Calculated properties

DFT (PBEsol) gives LiGeBO4 (I-4) a rise of pressure for each kelvin at fixed volume and 300 K by PBEsol of 2.11 MPa/K.
DFT (PBEsol) predicts that CaBeF$_4$ (I4$_1$/a, No. 88) has a rise of pressure for each kelvin at fixed volume and 300 K by PBEsol of 4.13 MPa/K.
DFT (PBEsol) predicts that Ag$_3$F$_2$ (C2/m, No. 12) has a rise of pressure for each kelvin at fixed volume and 300 K by PBEsol of 3.29 MPa/K.
DFT (PBEsol) predicts that CoNiBe2 (Fm-3m) has a rise of pressure for each kelvin at fixed volume and 300 K by PBEsol of 5.68 MPa/K.